We ran MACE-MPA-0+D3(BJ) (machine-learned potential) on HfPt2O6 (P-31m) and found that its formation energy is -1.59 eV per atom. We ran r2SCAN on K3Ta2NbO9 (Cmmm) and found that its formation energy is -2.87 eV per atom. When IrPt2Fe (Pmmm) is calculated with PET-OMat-S (machine-learned potential) (remark: not the ground state), the formation energy is -0.06 eV per atom. When K4SiCN4 (C2/m) is calculated with PET-OMat-S (machine-learned potential), the formation energy is -0.35 eV per atom. When BaTaP2 (R-3m) is calculated with RPA@r2SCAN, the formation energy is -0.86 eV per atom. When VZr2Se5S (Cm) is calculated with LDA (remark: doubtful: it includes the strain energy of another functional's geometry), the formation energy is -1.10 eV per atom. We ran MACE-MPA-0 (machine-learned potential) on Au5Ag (P4/mmm) and found that its formation energy is -0.02 eV per atom. When Al5P2AsSb2 (R3m) is calculated with r2SCAN+SOC, the formation energy is -0.46 eV per atom. When Ti2In2N (R-3m) is calculated with HSE06, the formation energy is -0.88 eV per atom. We ran LDA on Hf4PbSiAs6 (I-42m) and found that its formation energy is -0.63 eV per atom. When Au3GaBi2 (I4/mmm) is calculated with SevenNet-0 (machine-learned potential), the formation energy is -0.01 eV per atom. We ran vdW-DF-cx on Ba2SrPbTeS3 (Pm) and found that its formation energy is -1.88 eV per atom. We ran HSE06 on BaCaSbF (P4/nmm) and found that its formation energy is -2.20 eV per atom. We ran r2SCAN on Sr2ThLi2S5 (C2/m) and found that its formation energy is -2.15 eV per atom. We ran PBEsol on half-Heusler TaIrGe and found that its formation energy is -0.59 eV per atom. We ran r2SCAN on Ba2MgCdPt4In2 (C222) and found that its formation energy is -0.78 eV per atom. When CsSrCO3F (P-6m2) is calculated with HSE06, the formation energy is -2.51 eV per atom. When BiSbTe3 (P2/m) is calculated with r2SCAN+D3(BJ), the formation energy is -0.20 eV per atom. We ran PBEsol on Sm2Rh6BC (Fm-3m) and found that its formation energy is -0.45 eV per atom. When Sc2AlHg (Fm-3m) is calculated with PBEsol, the formation energy is -0.47 eV per atom. When PbSi3Ge4 (R3m) is calculated with HSE06 (remark: doubtful: it includes the strain energy of another functional's geometry), the formation energy is 0.16 eV per atom. We ran PET-OMAD-S (machine-learned potential) on BeCdGe2P4 (I-4) and found that its formation energy is -0.16 eV per atom. When Cd2Ag3 (Immm) is calculated with r2SCAN, the formation energy is -0.06 eV per atom. We ran LAK on In4AlP4Sb (R3m) (remark: doubtful: it includes the strain energy of another functional's geometry) and found that its formation energy is -0.43 eV per atom.